Simulation summary

[learned potential, on a structure that it relaxed and DFT didn't] AgInZrS4 (silver indium zirconium sulfide) (Imma), (011) surface plane: CO adsorption energy from a machine learning potential (structure relaxed with that potential, not DFT) = -0.19 eV
[learned potential, on a structure that it relaxed and DFT didn't] La2PdO2Se2 (Immm), (001) surface: CO adsorption energy from a machine learning potential (structure relaxed with that potential, not DFT) = -0.34 eV
[learned potential, on a structure that it relaxed and DFT didn't] Pd-Au-Cd compound PdAu5Cd (Cm), (112) surface plane: CO adsorption energy from a machine learning potential (structure relaxed with that potential, not DFT) = -1.03 eV